Calculated properties

compound; space group; case; functional; formation energy with Fermi level at valence band top (charge +2) [eV]
NaErO2; C2/c, No. 15; erbium antisite on the sodium site (ErNa), Wyckoff site 4e at 0, 0.82, 0.25, growth conditions giving the lowest defect formation energy; r2SCAN with HSE06 band edges; -6.93